Computed values

With DFT (r2SCAN), we obtain for SrCa₂SbO₆ [R3̄] an O magnetic moment of 0.16 Bohr magnetons.
With r²SCAN+U+rVV10, we obtain for CoSb₂F₈ [C2/m] a Co magnetic moment of 2.62 Bohr magnetons.
With DFT (r2SCAN), we obtain for CsK₂PdF₆ [P2₁/c] a Pd magnetic moment of 0.61 Bohr magnetons.
With DFT (r2SCAN), we obtain for EuMgNiH₄ [P2₁3] a Eu magnetic moment of 6.70 Bohr magnetons and a Ni magnetic moment of -0.04 Bohr magnetons.
With DFT (r2SCAN), we obtain for Ba₂PdO₄ [I4/mmm] a Pd magnetic moment of 0.09 Bohr magnetons.
Calculations on Ca₂Ni₂In [Cmmm] with DFT (r2SCAN) yield a Ni magnetic moment of 0.12 Bohr magnetons.
With r²SCAN+rVV10, we obtain for LiNpSn₂Cl₈ [P1̄] a Np magnetic moment of 3.68 Bohr magnetons.
Calculations on Na₆Ni₃MnSb₂O₁₂ [P2] with r²SCAN+U yield a Mn magnetic moment of 4.25 Bohr magnetons.
Calculations on Cs₃Cr₂Br₇ [I4/mmm] with r²SCAN+U+rVV10 yield a Cr magnetic moment of 3.68 Bohr magnetons.
With DFT (r2SCAN), we obtain for CaEuO(BO₃) [Pnma] a Eu magnetic moment of 5.94 Bohr magnetons.
With DFT (r2SCAN), we obtain for Co3Ni [R-3m] a Ni magnetic moment of 0.77 Bohr magnetons.
With r²SCAN+rVV10, we obtain for Cs3Ag2PuCl8 [C2/m] a Pu magnetic moment of 4.68 Bohr magnetons.